The (001) surface of Mo2CoS4 (C2/m) (10.8 Å film) was studied in DFT-PBE, where its E_vac − EF equals 5.15 eV. The (110) surface of MoB4 (Immm) (10.1 Å film) was studied in DFT-PBEsol, where its N(E) within ~0.2 eV of EF equals 0.242 states/eV per atom.